Simulation summary

Crystal; Space group; Case; Functional; Remark; Result
ordered Sr0.5Ca0.5MoO4; I-4m2, tetragonal; p-type carriers; HSE06 + spin-orbit coupling; The holes are so heavy that they may hop rather than move in bands, which the calculation assumes; "Seebeck coefficient S at T = 900 K and doping concentration 1e+18 cm⁻³ 905 uV/K; Seebeck coefficient S at T = 900 K and doping concentration 1e+19 cm⁻³ 707 uV/K; Seebeck coefficient S at T = 900 K and doping concentration 1e+20 cm⁻³ 508 uV/K; Seebeck coefficient S at T = 900 K and doping concentration 1e+21 cm⁻³ 310 uV/K"
α-cristobalite SiO2; -; electrons as charge carriers; HSE06 + spin-orbit coupling; -; "Seebeck coefficient S at T = 900 K and doping concentration 1e+18 cm⁻³ -556 uV/K; Seebeck coefficient S at T = 900 K and doping concentration 1e+19 cm⁻³ -359 uV/K; Seebeck coefficient S at T = 900 K and doping concentration 1e+20 cm⁻³ -173 uV/K"
sillenite-type Bi12SiO20; -; p-type carriers; HSE06 + spin-orbit coupling; -; "Seebeck coefficient S at T = 900 K and doping concentration 1e+18 cm⁻³ 762 uV/K; Seebeck coefficient S at T = 900 K and doping concentration 1e+19 cm⁻³ 564 uV/K; Seebeck coefficient S at T = 900 K and doping concentration 1e+20 cm⁻³ 367 uV/K; Seebeck coefficient S at T = 900 K and doping concentration 1e+21 cm⁻³ 176 uV/K"
PbAl2S4; Cccm, orthorhombic; p-type carriers; r2SCAN + spin-orbit coupling; -; "Seebeck coefficient S at T = 900 K and doping concentration 1e+18 cm⁻³ 769 uV/K; Seebeck coefficient S at T = 900 K and doping concentration 1e+19 cm⁻³ 571 uV/K; Seebeck coefficient S at T = 900 K and doping concentration 1e+20 cm⁻³ 373 uV/K; Seebeck coefficient S at T = 900 K and doping concentration 1e+21 cm⁻³ 182 uV/K"
ordered In0.75Al0.25N; Cm, monoclinic; electrons as charge carriers; r2SCAN + spin-orbit coupling; The undoped crystal's own electrons and holes change the coefficient by 10 μV/K or more up to 10¹⁸ per cm³ at 900 K, and the second set's often at heavier doping and lower temperature too. Those values hang on the gap, and on giving electrons and holes the same relaxation time. r2SCAN usually makes a gap too narrow. HSE06 gives these bands a gap of 1.42 eV; "Seebeck coefficient S at T = 900 K and doping concentration 1e+18 cm⁻³ -341 uV/K; Seebeck coefficient S at T = 900 K and doping concentration 1e+19 cm⁻³ -184 uV/K; Seebeck coefficient S at T = 900 K and doping concentration 1e+20 cm⁻³ -68 uV/K"
Mg(BF4)2; C2/m, monoclinic; electrons as charge carriers; r2SCAN + spin-orbit coupling; -; "Seebeck coefficient S at T = 900 K and doping concentration 1e+18 cm⁻³ -577 uV/K; Seebeck coefficient S at T = 900 K and doping concentration 1e+19 cm⁻³ -380 uV/K; Seebeck coefficient S at T = 900 K and doping concentration 1e+20 cm⁻³ -191 uV/K"
SrGa2O4; P2_1/c, monoclinic; electrons as charge carriers; r2SCAN + spin-orbit coupling; -; "Seebeck coefficient S at T = 900 K and doping concentration 1e+18 cm⁻³ -510 uV/K; Seebeck coefficient S at T = 900 K and doping concentration 1e+19 cm⁻³ -314 uV/K; Seebeck coefficient S at T = 900 K and doping concentration 1e+20 cm⁻³ -139 uV/K"
LuGaO3; P6_3/mmc, hexagonal; electrons as charge carriers; HSE06 + spin-orbit coupling; -; "Seebeck coefficient S at T = 900 K and doping concentration 1e+18 cm⁻³ -501 uV/K; Seebeck coefficient S at T = 900 K and doping concentration 1e+19 cm⁻³ -306 uV/K; Seebeck coefficient S at T = 900 K and doping concentration 1e+20 cm⁻³ -134 uV/K"
Sr4Nb2O9; P6_3/m, hexagonal; p-type carriers; r2SCAN + spin-orbit coupling; The holes are so heavy that they may hop rather than move in bands, which the calculation assumes; "Seebeck coefficient S at T = 900 K and doping concentration 1e+18 cm⁻³ 831 uV/K; Seebeck coefficient S at T = 900 K and doping concentration 1e+19 cm⁻³ 632 uV/K; Seebeck coefficient S at T = 900 K and doping concentration 1e+20 cm⁻³ 434 uV/K; Seebeck coefficient S at T = 900 K and doping concentration 1e+21 cm⁻³ 235 uV/K"
Sn4GeSe5; I4; electrons; HSE06 + spin-orbit coupling; -; "Seebeck coefficient S at T = 900 K and doping concentration 1e+18 cm⁻³ -20 uV/K; Seebeck coefficient S at T = 900 K and doping concentration 1e+19 cm⁻³ -152 uV/K; Seebeck coefficient S at T = 900 K and doping concentration 1e+20 cm⁻³ -197 uV/K; Seebeck coefficient S at T = 900 K and doping concentration 1e+21 cm⁻³ -82 uV/K"
Y3TaO7; C2221; electrons; r2SCAN + spin-orbit coupling; -; "Seebeck coefficient S at T = 900 K and doping concentration 1e+18 cm⁻³ -743 uV/K; Seebeck coefficient S at T = 900 K and doping concentration 1e+19 cm⁻³ -545 uV/K; Seebeck coefficient S at T = 900 K and doping concentration 1e+20 cm⁻³ -348 uV/K; Seebeck coefficient S at T = 900 K and doping concentration 1e+21 cm⁻³ -158 uV/K"
Ca2Bi; I4/mmm, tetragonal; electrons as charge carriers; r2SCAN + spin-orbit coupling; The undoped crystal's own electrons and holes change the coefficient by 10 μV/K or more up to 10¹⁹ per cm³ at 300 K, up to 10²⁰ at 600 K and up to 10²⁰ at 900 K, and the second set's often at heavier doping and lower temperature too. Those values hang on the gap, and on giving electrons and holes the same relaxation time. r2SCAN usually makes a gap too narrow. HSE06 gives these bands a gap of 0.44 eV; "Seebeck coefficient S at T = 900 K and doping concentration 1e+18 cm⁻³ -102 uV/K; Seebeck coefficient S at T = 900 K and doping concentration 1e+19 cm⁻³ -104 uV/K; Seebeck coefficient S at T = 900 K and doping concentration 1e+20 cm⁻³ -120 uV/K; Seebeck coefficient S at T = 900 K and doping concentration 1e+21 cm⁻³ -79 uV/K"
CaSn4Te5; I4/mmm; holes; r2SCAN + spin-orbit coupling; The undoped crystal's own electrons and holes change the coefficient by 10 μV/K or more up to 10¹⁹ per cm³ at 600 K and up to 10¹⁹ at 900 K, and the second set's often at heavier doping and lower temperature too. Those values hang on the gap, and on giving electrons and holes the same relaxation time. r2SCAN usually makes a gap too narrow. HSE06 gives these bands a gap of 0.32 eV; "Seebeck coefficient S at T = 900 K and doping concentration 1e+18 cm⁻³ 95 uV/K; Seebeck coefficient S at T = 900 K and doping concentration 1e+19 cm⁻³ 171 uV/K; Seebeck coefficient S at T = 900 K and doping concentration 1e+20 cm⁻³ 182 uV/K; Seebeck coefficient S at T = 900 K and doping concentration 1e+21 cm⁻³ 71 uV/K"
high-temperature monoclinic BiPO4; -; electrons as charge carriers; r2SCAN + spin-orbit coupling; -; "Seebeck coefficient S at T = 900 K and doping concentration 1e+18 cm⁻³ -800 uV/K; Seebeck coefficient S at T = 900 K and doping concentration 1e+19 cm⁻³ -602 uV/K; Seebeck coefficient S at T = 900 K and doping concentration 1e+20 cm⁻³ -403 uV/K; Seebeck coefficient S at T = 900 K and doping concentration 1e+21 cm⁻³ -205 uV/K"
Cu3NbSeS3; R3m; holes; HSE06 + spin-orbit coupling; -; "Seebeck coefficient S at T = 900 K and doping concentration 1e+18 cm⁻³ 722 uV/K; Seebeck coefficient S at T = 900 K and doping concentration 1e+19 cm⁻³ 524 uV/K; Seebeck coefficient S at T = 900 K and doping concentration 1e+20 cm⁻³ 330 uV/K; Seebeck coefficient S at T = 900 K and doping concentration 1e+21 cm⁻³ 154 uV/K"
La2Ti3O9; P-1, triclinic; p-type carriers; r2SCAN + spin-orbit coupling; -; "Seebeck coefficient S at T = 900 K and doping concentration 1e+18 cm⁻³ 807 uV/K; Seebeck coefficient S at T = 900 K and doping concentration 1e+19 cm⁻³ 609 uV/K; Seebeck coefficient S at T = 900 K and doping concentration 1e+20 cm⁻³ 411 uV/K; Seebeck coefficient S at T = 900 K and doping concentration 1e+21 cm⁻³ 216 uV/K"
wurtzite InAs; -; electrons as charge carriers; r2SCAN + spin-orbit coupling; The undoped crystal's own electrons and holes change the coefficient by 10 μV/K or more up to 10¹⁸ per cm³ at 600 K and up to 10¹⁸ at 900 K, and the second set's often at heavier doping and lower temperature too. Those values hang on the gap, and on giving electrons and holes the same relaxation time. r2SCAN usually makes a gap too narrow. HSE06 gives these bands a gap of 0.36 eV; "Seebeck coefficient S at T = 900 K and doping concentration 1e+18 cm⁻³ -110 uV/K; Seebeck coefficient S at T = 900 K and doping concentration 1e+19 cm⁻³ -93 uV/K"
InP5; Pmc21; electrons; r2SCAN + spin-orbit coupling; The undoped crystal's own electrons and holes change the coefficient by 10 μV/K or more up to 10¹⁸ per cm³ at 600 K and up to 10¹⁹ at 900 K, and the second set's often at heavier doping and lower temperature too. Those values hang on the gap, and on giving electrons and holes the same relaxation time. r2SCAN usually makes a gap too narrow. HSE06 gives these bands a gap of 0.90 eV; "Seebeck coefficient S at T = 900 K and doping concentration 1e+18 cm⁻³ -81 uV/K; Seebeck coefficient S at T = 900 K and doping concentration 1e+19 cm⁻³ -373 uV/K; Seebeck coefficient S at T = 900 K and doping concentration 1e+20 cm⁻³ -275 uV/K; Seebeck coefficient S at T = 900 K and doping concentration 1e+21 cm⁻³ -128 uV/K"
Sr3SeS2; Immm, orthorhombic; electrons as charge carriers; r2SCAN + spin-orbit coupling; -; "Seebeck coefficient S at T = 900 K and doping concentration 1e+18 cm⁻³ -637 uV/K; Seebeck coefficient S at T = 900 K and doping concentration 1e+19 cm⁻³ -439 uV/K; Seebeck coefficient S at T = 900 K and doping concentration 1e+20 cm⁻³ -245 uV/K; Seebeck coefficient S at T = 900 K and doping concentration 1e+21 cm⁻³ -88 uV/K"
ilmenite CdTiO3; R-3, rhombohedral; electrons as charge carriers; r2SCAN + spin-orbit coupling; -; "Seebeck coefficient S at T = 900 K and doping concentration 1e+18 cm⁻³ -810 uV/K; Seebeck coefficient S at T = 900 K and doping concentration 1e+19 cm⁻³ -612 uV/K; Seebeck coefficient S at T = 900 K and doping concentration 1e+20 cm⁻³ -413 uV/K; Seebeck coefficient S at T = 900 K and doping concentration 1e+21 cm⁻³ -213 uV/K"
CsS3; P-1; holes; r2SCAN + spin-orbit coupling; -; "Seebeck coefficient S at T = 900 K and doping concentration 1e+18 cm⁻³ 726 uV/K; Seebeck coefficient S at T = 900 K and doping concentration 1e+19 cm⁻³ 528 uV/K; Seebeck coefficient S at T = 900 K and doping concentration 1e+20 cm⁻³ 329 uV/K; Seebeck coefficient S at T = 900 K and doping concentration 1e+21 cm⁻³ 134 uV/K"
GaSe2; P-1, triclinic; electrons as charge carriers; r2SCAN + spin-orbit coupling; The undoped crystal's own electrons and holes change the coefficient by 10 μV/K or more up to 10¹⁸ per cm³ at 900 K, and the second set's often at heavier doping and lower temperature too. Those values hang on the gap, and on giving electrons and holes the same relaxation time. r2SCAN usually makes a gap too narrow. HSE06 gives these bands a gap of 1.34 eV; "Seebeck coefficient S at T = 900 K and doping concentration 1e+18 cm⁻³ -397 uV/K; Seebeck coefficient S at T = 900 K and doping concentration 1e+19 cm⁻³ -362 uV/K; Seebeck coefficient S at T = 900 K and doping concentration 1e+20 cm⁻³ -198 uV/K; Seebeck coefficient S at T = 900 K and doping concentration 1e+21 cm⁻³ -92 uV/K"
K2Se2O7; C2/c, monoclinic; electrons as charge carriers; r2SCAN + spin-orbit coupling; -; "Seebeck coefficient S at T = 900 K and doping concentration 1e+18 cm⁻³ -602 uV/K; Seebeck coefficient S at T = 900 K and doping concentration 1e+19 cm⁻³ -405 uV/K; Seebeck coefficient S at T = 900 K and doping concentration 1e+20 cm⁻³ -214 uV/K; Seebeck coefficient S at T = 900 K and doping concentration 1e+21 cm⁻³ -59 uV/K"
MgSnP2; I-42d, tetragonal; electrons as charge carriers; HSE06 + spin-orbit coupling; -; "Seebeck coefficient S at T = 900 K and doping concentration 1e+18 cm⁻³ -568 uV/K; Seebeck coefficient S at T = 900 K and doping concentration 1e+19 cm⁻³ -383 uV/K; Seebeck coefficient S at T = 900 K and doping concentration 1e+20 cm⁻³ -253 uV/K; Seebeck coefficient S at T = 900 K and doping concentration 1e+21 cm⁻³ -146 uV/K"
Zn3In2Te6; R3, rhombohedral; p-type carriers; HSE06 + spin-orbit coupling; -; "Seebeck coefficient S at T = 900 K and doping concentration 1e+18 cm⁻³ 618 uV/K; Seebeck coefficient S at T = 900 K and doping concentration 1e+19 cm⁻³ 421 uV/K; Seebeck coefficient S at T = 900 K and doping concentration 1e+20 cm⁻³ 229 uV/K; Seebeck coefficient S at T = 900 K and doping concentration 1e+21 cm⁻³ 77 uV/K"
Ba3YRhO6; R-3c, rhombohedral; p-type carriers; HSE06 + spin-orbit coupling; The holes are so heavy that they may hop rather than move in bands, which the calculation assumes; "Seebeck coefficient S at T = 900 K and doping concentration 1e+18 cm⁻³ 855 uV/K; Seebeck coefficient S at T = 900 K and doping concentration 1e+19 cm⁻³ 656 uV/K; Seebeck coefficient S at T = 900 K and doping concentration 1e+20 cm⁻³ 458 uV/K; Seebeck coefficient S at T = 900 K and doping concentration 1e+21 cm⁻³ 262 uV/K"
In2GeTe; I-42d; electrons; r2SCAN + spin-orbit coupling; The undoped crystal's own electrons and holes change the coefficient by 10 μV/K or more up to 10¹⁸ per cm³ at 600 K and up to 10¹⁸ at 900 K, and the second set's often at heavier doping and lower temperature too. Those values hang on the gap, and on giving electrons and holes the same relaxation time. r2SCAN usually makes a gap too narrow. HSE06 gives these bands a gap of 0.36 eV; "Seebeck coefficient S at T = 900 K and doping concentration 1e+18 cm⁻³ -98 uV/K; Seebeck coefficient S at T = 900 K and doping concentration 1e+19 cm⁻³ -100 uV/K"
BaSn2O3; C2/c, monoclinic; p-type carriers; HSE06 + spin-orbit coupling; -; "Seebeck coefficient S at T = 900 K and doping concentration 1e+18 cm⁻³ 661 uV/K; Seebeck coefficient S at T = 900 K and doping concentration 1e+19 cm⁻³ 462 uV/K; Seebeck coefficient S at T = 900 K and doping concentration 1e+20 cm⁻³ 266 uV/K; Seebeck coefficient S at T = 900 K and doping concentration 1e+21 cm⁻³ 92 uV/K"
monoclinic LaTaO4; P2_1/c, monoclinic; p-type carriers; r2SCAN + spin-orbit coupling; -; "Seebeck coefficient S at T = 900 K and doping concentration 1e+18 cm⁻³ 854 uV/K; Seebeck coefficient S at T = 900 K and doping concentration 1e+19 cm⁻³ 656 uV/K; Seebeck coefficient S at T = 900 K and doping concentration 1e+20 cm⁻³ 458 uV/K; Seebeck coefficient S at T = 900 K and doping concentration 1e+21 cm⁻³ 262 uV/K"
Pd2GeO6; C2/m, monoclinic; p-type carriers; HSE06 + spin-orbit coupling; -; "Seebeck coefficient S at T = 900 K and doping concentration 1e+18 cm⁻³ 840 uV/K; Seebeck coefficient S at T = 900 K and doping concentration 1e+19 cm⁻³ 642 uV/K; Seebeck coefficient S at T = 900 K and doping concentration 1e+20 cm⁻³ 444 uV/K; Seebeck coefficient S at T = 900 K and doping concentration 1e+21 cm⁻³ 248 uV/K"
NaCa4(BO3)3; Ama2; holes; r2SCAN + spin-orbit coupling; The holes are so heavy that they may hop rather than move in bands, which the calculation assumes; "Seebeck coefficient S at T = 900 K and doping concentration 1e+18 cm⁻³ 783 uV/K; Seebeck coefficient S at T = 900 K and doping concentration 1e+19 cm⁻³ 585 uV/K; Seebeck coefficient S at T = 900 K and doping concentration 1e+20 cm⁻³ 386 uV/K; Seebeck coefficient S at T = 900 K and doping concentration 1e+21 cm⁻³ 182 uV/K"
Ca4Nb2O9; P2_1/c, monoclinic; electrons as charge carriers; r2SCAN + spin-orbit coupling; -; "Seebeck coefficient S at T = 900 K and doping concentration 1e+18 cm⁻³ -754 uV/K; Seebeck coefficient S at T = 900 K and doping concentration 1e+19 cm⁻³ -555 uV/K; Seebeck coefficient S at T = 900 K and doping concentration 1e+20 cm⁻³ -358 uV/K; Seebeck coefficient S at T = 900 K and doping concentration 1e+21 cm⁻³ -166 uV/K"